LAK run on SrCaHfSnO6 (F-43m) (remark: doubtful: it includes the strain energy of another functional's geometry) finished: ΔHf = -3.09 eV per atom
DFT (PBEsol) run on HfZr2N3 (#71) finished: ΔHf = -2.18 eV per atom